Simulation summary

Q: What does HSE06 give for HfZr2N4 [Pnma] (carriers: holes)?
A: The HSE06 hole effective mass along the lightest direction is 0.53 mₑ, the m_h* in the heaviest direction (HSE06) is 1.70 mₑ, the assured hole density-of-states effective mass (HSE06) is 0.79 mₑ, the p-type Fermi surface complexity factor calculated with the HSE06 hybrid functional is 1.0, the assured valence-band Fermi surface complexity factor N_v*K* from HSE06 is 1.0 and the minimum vertical separation between the two highest valence bands near the VBM (HSE06) is 0.23 eV.

Q: What does HSE06 give for Ba2Fe2OS2F2 [I4/mmm] (carriers: holes) (remark: without spin-orbit coupling)?
A: The HSE06 hole effective mass along the lightest direction is 5.34 mₑ, the assured hole density-of-states effective mass (HSE06) is 11.13 mₑ, the p-type Fermi surface complexity factor calculated with the HSE06 hybrid functional is 2.4, the assured valence-band Fermi surface complexity factor N_v*K* from HSE06 is 2.3 and the minimum vertical separation between the two highest valence bands near the VBM (HSE06) is 0.00 eV.

Task: estimate the HSE06 result for ZnBeS2 [R3m] (carriers: holes).
Answer: HSE06 hole effective mass along the lightest direction 0.60 mₑ, m_h* in the heaviest direction (HSE06) 2.06 mₑ, assured hole density-of-states effective mass (HSE06) 0.97 mₑ, p-type Fermi surface complexity factor calculated with the HSE06 hybrid functional 1.4, assured valence-band Fermi surface complexity factor N_v*K* from HSE06 1.4 and minimum vertical separation between the two highest valence bands near the VBM (HSE06) 0.05 eV